Calculated properties

Experimentally, TiO2 (rutile, P42/mnm) has a mean surface energy of 2.2 J/m² (surface enthalpy). With rigid-ion Morse (force field), we obtain for rutile titanium dioxide (001) (No. 136) (8.9 Å slab) a γ_surf of 2.1 J/m2.